Computed values

DFT-PBEsol predicts that the (110) surface plane of LiH in Fm-3m (12.6-Å-thick slab) has an ionization potential (IP) of 4.2 eV.